First-principles data

Task: estimate the PBEsol result for Hf at the Ti position in Ti-Ta compound TiTa5 (space group P2_1/m) (on 1 of 4 sublattice sites).
Answer: ΔE_sub 0.22 eV

Q: What does MACE-MPA-0 (machine-learned potential) give for the manganese silicide Mn3Si4 (space group I4/mmm)?
A: The E_form is -0.36 eV/atom.

Q: What does PBEsol give for the (100) surface of SrAg2SbAs (space group P4/nmm) (11.5 Å film)?
A: The DOS near E_F (about ±0.2 eV) is 0.471 states/eV per atom.

Q: What does HSE12s give for the (11-20) surface of Hf3ZrN3 (space group R3m) (6.4 Å film)?
A: The calculated VBM–CBM gap is 0.00 eV.

Q: What does PBEsol give for the (100) surface of Sr2MnO3Cl (space group P4/nmm) (3.9 Å film) (remark: doubtful: the result may have an error that comes from the set-up or the analysis)?
A: The maximum spin magnetic moment on a single atom is 3.135 μB.

Q: What does LDA give for Ag at the Au position (site 4 of 5) in Mg-Au-Cu compound MgAu14Cu (space group P4/mmm) (on 1 of 28 sublattice sites)?
A: The DOS near E_F (about ±0.4 eV) is 0.291 states/eV per atom.

Q: What does r2SCAN give for a (11-20) film of RbCrVCl6 (about 9 Å thick, with I for the outermost Cl)?
A: The E_vac − E_CBM is 5.42 eV.

Q: What does HSE06 give for the Ba-Pd-Ga compound Ba2PdGa2 (space group C2/m)?
A: The DOS near E_F (about ±0.2 eV) is 0.555 states/eV per atom.

Q: What does rVV10 give for In at the vanadium position in hafnium vanadium telluride Hf2VTe6 (space group P-1) (on 1 of 4 sublattice sites)?
A: The ΔE_sub is 0.49 eV.

Task: estimate the TPSS result for a neutral missing Ge atom in Hg2SnGeAs4 (space group I-4) (32-site supercell, all Δμ = 0 relative to the elemental phases) (remark: doubtful: it includes the strain energy of another functional's geometry).
Answer: E_form 1.23 eV

Task: estimate the PBEsol result for the Ni-Co compound NiCo3 (space group Pm-3m).
Answer: magnetization M 1.41 μB per atom

Task: estimate the HSE06 result for the (001) barium silicide surface (space group P4_332) (11.7-Å-thick slab) (remark: doubtful: it includes the strain energy of another functional's geometry).
Answer: surface energy γ 0.80 J/m²

Q: What does optPBE-vdW give for Ti2V2Ir (space group I4/mmm) (remark: doubtful: it includes the strain energy of another functional's geometry)?
A: The E_form is -0.45 eV/atom.

Q: What does PBEsol+DMFT give for Ir substituting for Co (site 3 of 3) in Mn3Co5Ni2 (space group P4/mmm) (20% Ir) (remark: not the ground state)?
A: The largest screened d-shell local moment in the paramagnetic phase is 2.970 μB and the highest instantaneous on-site magnetic moment of the d electrons is 3.279 μB.

Task: estimate the r2SCAN-L result for the tantalum niobium nitride Ta3Nb4N7 (space group I4/mmm) (remark: doubtful: it includes the strain energy of another functional's geometry).
Answer: E_form -1.07 eV/atom

Q: What does r2SCAN give for Br at the Se position in palladium indium selenide Pd5InSe (space group P4/mmm) (on 1 of 4 sublattice sites)?
A: The DOS near E_F (about ±0.4 eV) is 0.424 states/eV per atom.

Q: What does HSE06 give for a (11-20)-oriented surface of Sr-Ni-Cu compound SrNiCu2 (space group R-3m) (6.2-Å-thick slab)?
A: The calculated VBM–CBM gap is 0.00 eV.

Task: estimate the r2SCAN result for a neutral missing Sc atom in a sheet of ScSeCl (36-atom simulation cell).
Answer: cell spin magnetic moment 1 μB and maximum spin magnetic moment on a single atom 0.504 μB

Q: What does r2SCAN give for a neutral Sn vacancy in LaAg4Sn (space group F-43m) (24-atom cell)?
A: The mean outward relaxation of the nearest neighbours around the defect is -0.049 Å and the maximum atomic displacement in the host lattice is 0.185 Å.

Q: What does PBEsol give for S at the Te position in Na3TeF (space group Pm-3m) (on 1 of 8 sublattice sites)?
A: The strong-absorption onset (α = 10 μm⁻¹) is 3.281 eV, the reflectance R at λ = 589 nm is 15.98 %, the refractive index at 589 nm is 2.332 and the imaginary refractive index (589 nm) is 0.004.

Task: estimate the DD-r2SCANH result for vanadium at the Ti position (site 2 of 2) in HfTi2SiO8 (space group Cmm2) (on 1 of 4 sublattice sites).
Answer: calculated largest spacing between adjacent energy levels near the Fermi level 2.930 eV, calculated electronic gap between occupied and empty levels 2.930 eV, cell spin magnetic moment 1 μB and maximum spin magnetic moment on a single atom 0.976 μB

Task: estimate the MACE-MPA-0 (machine-learned potential) result for the (11-20) surface of hexagonal perovskite RbCoCl3 (space group P63/mmc) (6.9 Å film).
Answer: surface energy γ 0.18 J/m²

Q: What does r2SCAN give for neutral B at an interstitial site in Ni-In-Sn compound Ni6InSn (space group P-6m2) (24-atom simulation cell)?
A: The maximum atomic displacement in the host lattice is 0.128 Å.

Q: What does SCAN+rVV10 give for the Nb-Ta-W compound NbTa6W2 (space group Immm) (remark: doubtful: it includes the strain energy of another functional's geometry)?
A: The mixing energy relative to NbW8 and NbTa8 in the I4/mmm structure is -44.43 meV atom⁻¹.

Task: estimate the PBEsol result for N substituting for C in Mg2Sc6C (space group Fm-3m) (1 in 4).
Answer: ΔE_sub -2.38 eV

Task: estimate the WC result for the (101) Cs2TeI4 surface (space group I4/mmm) (6.4-Å-thick slab).
Answer: E_vac − E_CBM 3.26 eV

Q: What does HSE06 give for the (001) surface of Ta2Nb9 (space group C2/m) (18.6 Å film)?
A: The DOS near E_F (about ±0.2 eV) is 1.064 states/eV per atom.

Q: What does r2SCAN give for a (10-10)-oriented surface of scandium manganese germanide ScMnGe (space group P-62m) (16.9-Å-thick slab) (remark: doubtful)?
A: The E_vac − E_F is 3.23 eV.

Q: What does optB88-vdW give for a (010) surface slab of Co-Pt-Cu compound Co5Pt6Cu (thickness ≈ 11 Å, indexed as {110} in the underlying tetragonal cell)?
A: The E_vac − E_F is 5.22 eV.

Task: estimate the HSE06 result for a neutral Sb vacancy (site 2 of 6) in InAl5Sb6 (space group Pm) (24-atom cell, from the pure elements) (remark: doubtful: it includes the strain energy of another functional's geometry).
Answer: E_form 3.45 eV

Q: What does r2SCAN+D3(BJ) give for the zirconium tin titanium telluride ZrSn2TiTe8 (space group C2/m)?
A: The mean separation ⟨d⟩ between zirconium and its 6 closest neighbors is 2.893 Å and the mean separation ⟨d⟩ between tin and its 6 closest neighbors is 2.967 Å.

Task: estimate the r2SCAN result for Ti4Ag2Al9Fe (space group Cm) (close pair).
Answer: minimum distance between the two iron atoms 2.693 Å